First-principles data

formula	space group	system	functional	remark	result
monoclinic Cu$_{2}$As$_{2}$O$_{7}$	C2/m	+1.6% uniaxial strain along [001], other dimensions held	DFT-LDA	doubtful: the run may have ended in a false, metastable or unconverged electronic or spin state	net magnetic moment μ 0.00 Bohr magnetons per atom
In3Ga2BAs6	P3m1	-	PET-OMAD-S (machine-learned potential)	-	elastic stiffness coefficient c$_{44}$ 25.57 GPa; VRH Poisson's ratio 0.302; H$_{V}$ (empirical estimate) 4.230 GPa; v$_{L}$ (polycrystal) 4.251 km s⁻¹; transverse acoustic velocity v$_{T}$ in polycrystalline form 2.265 km s⁻¹; elastic Debye temperature θ$_{D}$ 261.4 K
Co4NiPd3	R-3m	-	PET-OMat-S (machine-learned potential)	-	minimum optical phonon frequency ω$_{min}$ at the Γ point (imaginary modes negative) 62.85 cm⁻¹
Nb2Cu5Al	Pmmm	on the lattice of Nb2Ru5Al	DFT (PBEsol)	-	DOS near E$_{F}$ (about ±0.2 eV) 1.271 states/eV per atom
tetragonal Cs$_{2}$RbVOF$_{5}$	I4mm	-	r2SCAN meta-GGA	-	calculated density 4.401 g/cm^3; mean NN distance 2.216 angstrom; unit-cell parameter a 6.514 angstrom; lattice parameter c 9.128 angstrom; average distance from the V site to its first coordination shell 1.654 angstrom
tetragonal LiAgIn$_{2}$Se$_{4}$	I$\bar{4}$	-	r2SCAN meta-GGA	-	mean atomic volume 27.2 Å^3/atom
orthorhombic TiCo$_{3}$Al$_{5}$	Imm2	-	DFT (PBEsol)	-	theoretical band gap 0.00 eV
orthorhombic Sr$_{2}$Cr$_{2}$O$_{5}$	Pmmm	-	HSE06 hybrid DFT	-	largest local magnetic moment (spin contribution) 2.837 Bohr magnetons
Na2AgPS4	I-4	-	DFT-LDA	-	mean atomic volume 20.5 Å^3/atom
trigonal CaAt$_{2}$	P$\bar{3}$m1	+1% biaxial strain in the (0001) plane	r2SCAN+rVV10	-	hole effective mass (harmonic mean over directions) 0.522 m₀; energy relative to the unstrained structure 0.639 meV per atom; average in-plane stress (σ$_{xx}$ + σ$_{yy}$)/2 (tensile > 0) 0.306 GPa
orthorhombic AgGe$_{2}$As$_{3}$	Imm2	-	r2SCAN+SOC	-	mean atomic volume 23.9 Å^3/atom
SnGeBi$_{4}$Se$_{8}$	-	sheet, +4% biaxial strain in its plane	rev-vdW-DF2	doubtful	work function φ 5.99 eV
GeSnTe4	Cmc21	-	HSE06 hybrid DFT	-	theoretical band gap 0.00 eV
rhombohedral InGaMgO$_{4}$	R3m	-0.8% biaxial strain in the (0001) plane	optB88-vdW	doubtful	hole effective mass (harmonic mean over directions) 2.828 m₀
tetragonal Ta$_{4}$Ni	I4/m	-	r2SCAN meta-GGA	-	mean atomic volume 16.7 Å^3/atom
rhombohedral Cd$_{3}$MnTe$_{4}$	R3m	spins ferromagnetic	HSE06 hybrid DFT	doubtful: it includes the strain energy of another functional's geometry	enthalpy of formation -0.62 eV per atom